{"formula": "AlN (wurtzite), Ca content 12.5% and Si content 12.5% of cation sites", "case": "stress-free, one quasi-random Al36Ca6Si6N48 cell, uniform polarization reversal through the layered hexagonal structure", "xc": "GGA-PBEsol", "remark": "the same calculation in r2SCAN+rVV10 missed its lab check; real films switch at far lower fields", "intrinsic coercive field from the path's steepest slope (forward) [MV/cm]": 30.1, "intrinsic coercive field from the path's steepest slope (backward) [MV/cm]": 28.9}
{"formula": "wurtzite GaN", "case": "pair made of a native gallium interstitial and boron on the gallium site, charge +1, atom: Ga with 1 B at 1.93 Å and 3 N at 1.93 Å, 1.9 Å from the defect", "xc": "r2SCAN ΔSCF", "remark": "such values missed their lab check, which had only other elements", "core-level Ga 2p binding-energy shift (relative to the perfect crystal) [eV]": 0.37, "initial-state part of the Ga 2p shift (relative to the perfect crystal) [eV]": 0.62, "final-state (screening) part of the Ga 2p shift (relative to the perfect crystal) [eV]": -0.25}
{"formula": "monoclinic ZrO2", "sg": "P2_1/c, no. 14", "case": "tin on the zirconium site", "xc": "r²SCAN", "Bader charge of the Sn atom (defect charge 0) [e]": 2.59, "Bader charge of the Sn atom (defect charge -2) [e]": 1.56}
{"formula": "clean W(110)", "case": "Mo(C6H6)2 adsorbed on a full inhibitor layer of bis(dimethylamino)dimethylsilane (bound by SiMe2(NMe2)2 → SiC4H12N* + C2H6N*; 1.3 per nm²), less one molecule per cell,, 1.48 nm² cell, gas at 10 Pa", "xc": "transition-state theory on r2SCAN+rVV10", "remark": "not checked against measurements; a structure isn't fully relaxed; with estimated vibrations", "log10 of the equilibrium fractional coverage by the intact molecule, ignoring reactions (250 °C)": 0.0}
{"formula": "amorphous InGaZnO4 of low density (4.75 g/cm³)", "case": "O atom (bonded to 2 In and 1 Zn; 2.89 Å from the defect) at interstitial H (charge -1; as H on metal; nearest metals Ga at 1.7 Å, Zn at 1.7 Å, Zn at 3.4 Å, In at 3.6 Å and Zn at 3.6 Å)", "xc": "r²SCAN", "remark": "not checked against measurements; a learned potential made the glass; usually not the lowest form at this charge; without the cell's charged background, about 0.2 eV higher per unit of positive charge; with the core hole its sign may differ", "initial-state O 1s binding-energy shift (relative to its element's mean in the defect-free film) [eV]": -0.79, "initial-state O 1s binding-energy shift (relative to the same atom without the defect) [eV]": -0.45}
{"formula": "tungsten substituting for gallium together with added hydrogen near the amorphous SiO2/amorphous InGaZnO4 interface", "case": "6.1 Å into the amorphous InGaZnO4 from interface 1", "xc": "r²SCAN", "remark": "one site in one model; one charge is only metastable; the glass itself may hold the carrier; the passivant doesn't stay bonded at the defect; includes a wider rearrangement of the stack; an unsure charge correction; the same calculation in HSE06 missed its lab check", "transition level above valence band of amorphous InGaZnO4 (+4/+3) [eV]": 1.63, "transition level above valence band of amorphous InGaZnO4 (+3/+2) [eV]": 2.05}
{"formula": "gas-phase reaction NiF → Ni + F", "xc": "ωB97M-V//PBE0-D3(BJ)", "remark": "unsure, as CCSD(T) disagrees; a ground state's spin is unsure; the program warned about an electronic state", "bond dissociation enthalpy at 298 K [kJ/mol]": 417.1, "Gibbs energy of reaction at 298 K and 1 bar [kJ/mol]": 387, "Gibbs energy of reaction at 500 K and 1 bar [kJ/mol]": 365, "Gibbs energy of reaction at 700 K and 1 bar [kJ/mol]": 344}
{"formula": "two-atom system of uncharged O and Mo in free space", "case": "lowest electronic state found, head-on collision, by centre-of-mass energy", "xc": "scalar-relativistic r2SCAN", "remark": "not checked against measurements", "distance of closest approach (at 1000 eV) [Å]": 0.4371, "distance of closest approach (at 3000 eV) [Å]": 0.2853}
{"formula": "amorphous indium gallium zinc oxide with an atomic ratio of In:Ga:Zn = 1:3:2", "case": "O atom (bonded to 2 In and 1 Zn; 3.00 Å from the defect) at an O vacancy (charge +2; the missing O was bonded to 1 In, 1 Ga and 2 Zn; nearest metals In at 2.4 Å, Zn at 2.5 Å, Zn at 2.8 Å, Ga at 3.0 Å and Ga at 3.3 Å)", "xc": "r²SCAN", "remark": "such values missed their lab check; a learned potential made the glass", "quadrupole coupling C_Q of ¹⁷O [MHz]": -4.96, "field-gradient asymmetry η": 0.80}
{"formula": "elementary step *PH → *H + *P on the Al/Ni-terminated (110) surface of NiAl", "xc": "harmonic transition-state theory on r2SCAN+rVV10//rev-vdW-DF2", "remark": "the same calculation in rev-vdW-DF2 missed its lab check on barriers", "log10 of the forward rate constant in s⁻¹ (200 °C)": 10.2, "log10 of the forward rate constant in s⁻¹ (300 °C)": 10.8, "log10 of the forward rate constant in s⁻¹ (400 °C)": 11.3, "log10 of the backward rate constant in s⁻¹ (300 °C, per site at unit coverages)": 8.7}
{"formula": "reactant complex (RC) for the abstraction PtCl2(CO)2(g) + CH3(g) → PtCl(CO)2(g) + CH3Cl(g)", "case": "doublet", "xc": "PW6B95-D3(BJ)//ωB97X-D3(BJ)", "remark": "not checked against measurements; strong spin-orbit coupling is left out", "enthalpy at 298 K relative to the separated reactants [kJ/mol]": -19.7}
{"formula": "TaNiP", "sg": "Pnma", "case": "r2SCAN structure, axes b < a < c", "xc": "r2SCAN + Boltzmann transport with a constant mean free path", "remark": "this method missed its lab check; the bands' parts of the mean Hall coefficient nearly cancel, so unequal scattering could change even its sign", "ordinary weak-field Hall coefficient at 295 K (negative if electron-like) (field along a) [×10⁻¹⁰ m³/C]": 19.6, "ordinary weak-field Hall coefficient at 295 K (negative if electron-like) (field along b) [×10⁻¹⁰ m³/C]": 33.3, "ordinary weak-field Hall coefficient at 295 K (negative if electron-like) (field along c) [×10⁻¹⁰ m³/C]": -14.8, "ordinary weak-field Hall coefficient at 295 K (negative if electron-like) (averaged over directions) [×10⁻¹⁰ m³/C]": 12.7}
{"formula": "wurtzite CoO(0001) with 5.7 bridging OH per nm² (a model of native cobalt oxide)", "case": "Mo(CO)6 adsorbed, 1.40 nm² cell, gas at 10 Pa", "xc": "transition-state theory on rev-vdW-DF2//r2SCAN+rVV10", "remark": "not checked against measurements; this method nearly closes the oxide's gap", "log10 of the equilibrium fractional coverage by the intact molecule, ignoring reactions (250 °C)": -10.0}
{"formula": "the gas-phase reaction RuBr → Ru + Br", "xc": "PBE0-D3(BJ)", "remark": "not checked against measurements; spin-orbit coupling is treated only roughly", "bond dissociation enthalpy at 298 K [kJ/mol]": 300.6, "reaction entropy at 298 K and 1 bar [J/(mol K)]": 99}
{"formula": "F-for-O substitution in amorphous In-Zn oxide with 1 In to every 2 Zn", "case": "mean over sites, Fermi level at the conduction band minimum, against ½F2 and ½O2", "xc": "HSE06 (relaxed in HSE06)", "remark": "a learned potential made the glass; not checked against measurements; some sites trap no further electrons", "formation energy (charge +1) [eV]": -1.23}
{"formula": "fluorine-doped silicate glass (SiOF) with 7 at% F (Si36F8O68 supercell)", "case": "reaction Si-F + HCl → Si-Cl + HF of one molecule with one Si-F bond, lowest found in a search over such bonds", "xc": "r2SCAN on r2SCAN+rVV10 geometries", "remark": "barely checked against measurements; the glass is a bond-switching model; probably about 0.2 eV too low, to judge by coupled cluster on molecules", "transition-state energy (relative to the free gas and the empty glass) [eV]": 1.67}
{"formula": "bare NiSi(010), in the setting Pnma, whose b is the shortest axis", "case": "Br atom (bonded to Si; one of 3 alike) of intact adsorbed SiBr4, coverage 0.89 per nm²", "xc": "r2SCAN+rVV10", "remark": "the thin slab distorts; the surface is metastable, as it has a lower form; at best metastable, as a reacted form is lower", "bond length Br-Si [Å]": 2.19, "height above the adsorbate-free surface's top heavy atom [Å]": 5.8}
{"formula": "production of NH2⁻ plus GeCl by dissociative attachment of a free electron to vapor-phase GeCl(NH2)", "xc": "B2GP-PLYP-D3(BJ)//ωB97X-D3(BJ)", "remark": "not checked against measurements", "thermochemical threshold energy at 0 K [eV]": 3.12}
{"formula": "OH-covered amorphous HfO2 (6.7 nm⁻²) at a HF coverage of 1.7 nm⁻²", "case": "1.20 nm² cell", "xc": "r2SCAN+rVV10", "remark": "a rebuilt layer, which a real surface needn't reach; one patch of a glass that a learned potential made", "mean Bader charge (added H bonded to 1 O) [e]": 0.62, "mean H-O bond length (added H bonded to 1 O) [Å]": 0.974}
{"formula": "reaction Ru(chd)(CO)3* → Ru(cyclo[CH2CHCHCHCHCH])(CO)3* + H* on Ru(0001) precovered with 5.0 O per nm²", "case": "1.59 nm² cell, chd: 1,3-cyclohexadiene", "xc": "harmonic transition-state theory on rev-vdW-DF2", "remark": "this method missed its lab check on clean surfaces' barriers; the barrier may be too high, as the path starts above the reactants' lowest state; may be too fast, as any rise to the separated fragments isn't counted", "log10 of the forward rate constant in s⁻¹ (200 °C)": 3.3, "log10 of the forward rate constant in s⁻¹ (300 °C)": 5.2, "log10 of the forward rate constant in s⁻¹ (400 °C)": 6.6, "log10 of the reaction probability per collision from the gas (300 °C, if the layer doesn't block it)": 0.0}
{"formula": "diamond-cubic Ge", "case": "interstitial hydrogen atom, at the measured lattice, charge +1, atom: Ge with 1 H at 1.65 Å and 3 Ge at 2.43 Å, 1.7 Å from the defect", "xc": "r2SCAN ΔSCF", "remark": "such values missed their lab check; one k-point can split like atoms by about 0.3 eV; less sure, as charge may have moved towards the hole", "core-level Ge 2p binding-energy shift (relative to the perfect crystal) [eV]": 0.65, "final-state (screening) part of the Ge 2p shift (relative to the perfect crystal) [eV]": -0.06}
{"formula": "decomposition of chemisorbed or physisorbed CH3CNCH3 to surface-bound CH3NCCH2 and H on Al/Sc-terminated Al3Sc(111)", "xc": "optB88-vdW//rev-vdW-DF2", "remark": "the same calculation in rev-vdW-DF2 missed its lab check", "activation barrier from the adsorbed reactant [eV]": 0.84}
{"formula": "P42/nmc tetragonal HfO2, Ca on 6.25% of cation sites, compensating O vacancies on 3.12% of O sites", "case": "clamped to the polar phase's (001) plane at 0% biaxial strain, in its own lowest orientation, one quasi-random Hf30Ca2O62 cell", "xc": "GGA-PBEsol", "remark": "the same calculation in r2SCAN+rVV10 missed its lab check; the tetragonal cell is distorted, and is tetragonal only on average", "mean static permittivity (at fixed strain)": 27.4, "static permittivity normal to the film (at fixed strain, with its fourfold axis in the film's plane)": 28.6, "lowest principal static permittivity (at fixed strain)": 23.9, "middle principal static permittivity (at fixed strain)": 28.2, "highest principal static permittivity (at fixed strain)": 30.2}
{"formula": "V_O near the a-Al2O3/bixbyite-In2O3(001) interface", "case": "0.0 Å into the bixbyite In2O3 from interface 1, at a site bonded to 1 Al + 2 In", "xc": "HSE", "remark": "one site in one model; not converged with the cell's size; this method missed its lab check", "transition level above valence band of bixbyite In2O3 (+2/0) [eV]": 2.30, "transition level below conduction band of bixbyite In2O3 (+2/0) [eV]": 0.30, "transition level above valence band of amorphous Al2O3 (+2/0) [eV]": 2.47, "transition level below conduction band of amorphous Al2O3 (+2/0) [eV]": 2.96}
{"formula": "the reaction Ru(CH3NC(CH3)NCH2)* → Ru* + CH3NC(CH3)NCH2* on Ru/Si-terminated CsCl-type RuSi(110)", "xc": "rev-vdW-DF2", "remark": "this method missed its lab check; the saddle is mainly another motion than the bond's breaking", "activation barrier from the adsorbed reactant [eV]": 1.43}
{"formula": "adsorbed MoOBr2 on Mo(111)", "xc": "rev-vdW-DF2", "remark": "this method missed its lab check", "adsorption energy (negative if bound) [eV]": -6.67, "formation energy (against Mo(s), HBr(g), H2O(g) and H2(g)) [eV]": -5.74}
{"formula": "glassy AlF3", "case": "reaction Al(NMe2)2* + F* → Al vacancy + AlF(NMe2)2(g) at a top Al atom (originally bonded to 5 F), 1.39 nm² cell", "xc": "HSE06-D3(BJ)//r2SCAN+rVV10", "remark": "not checked against measurements; one site of one small amorphous model", "desorption energy of the etch product [eV]": 4.33}
{"formula": "ordered Hf0.5Zr0.5O2", "sg": "Pc, no. 7", "case": "titanium hopping between interstitial positions, an ordered alloy, path: the lowest for long-range travel along one line, charge +2", "xc": "r²SCAN", "remark": "depends on the cell's size; a change of spin could lower the barrier; a rival form or path lies close; not checked against measurements", "migration volume (positive if pressure raises the barrier) [Å³]": 2.9}
{"formula": "4H-SiC", "sg": "P63mc", "case": "Si on C's site next to interstitial O, 4H polytype, charge +2, C1 symmetry, local vibrational mode: the 5th highest of 5, shared by the defect's O and Si, in a phonon gap", "xc": "r²SCAN", "share of the mode's kinetic energy (on a nearby C)": 0.02, "angle of the motion from the c axis (for the defect's O) [degrees]": 67}
{"formula": "amorphous InZnO_x (In/Zn = 1/1)", "case": "Zn atom (bonded to 4 O; 3.89 Å from the defect) at interstitial H (charge -1; as a hydroxyl; nearest metals In at 2.6 Å, In at 2.7 Å, In at 2.7 Å, Zn at 2.9 Å and Zn at 3.1 Å)", "xc": "r²SCAN", "remark": "such values missed their lab check; a learned potential made the glass; metals trap two of the electrons, and in HSE06 such forms are almost never as stable as charge +1; includes a lasting rearrangement of the glass", "quadrupole coupling C_Q of ⁶⁷Zn [MHz]": 37.5, "field-gradient asymmetry η": 0.26}
{"formula": "In2O3 in the amorphous phase", "case": "In atom (bonded to 5 O; 2.65 Å from the defect) at interstitial H (charge -1; as a hydroxyl; nearest metals In at 2.6 Å, In at 2.7 Å, In at 2.7 Å, In at 3.2 Å and In at 3.2 Å)", "xc": "HSE06 on r2SCAN geometries", "remark": "such values missed their lab check, which had only other elements; a learned potential made the glass; it may ionize in a larger cell; metals trap two of the electrons, and in HSE06 such forms are almost never as stable as charge +1; includes a lasting rearrangement of the glass", "quadrupole coupling C_Q of ¹¹⁵In [MHz]": -323}
{"formula": "amorphous indium gallium zinc oxide with an atomic ratio of In:Ga:Zn = 5:1:6", "case": "O atom (bonded to 1 In and 2 Zn; to 2 In and 2 Zn without the defect; 2.61 Å from the defect) at an O vacancy holding one H (charge -1; as H on metal; the missing O was bonded to 4 In; nearest metals In at 1.7 Å, In at 2.2 Å, In at 2.3 Å, In at 2.6 Å and In at 3.7 Å)", "xc": "r²SCAN", "remark": "such values missed their lab check; a learned potential made the glass; it may ionize in a larger cell; metals trap two of the electrons, and in HSE06 such forms are almost never as stable as charge +1", "quadrupole coupling C_Q of ¹⁷O [MHz]": 4.68, "field-gradient asymmetry η": 0.21}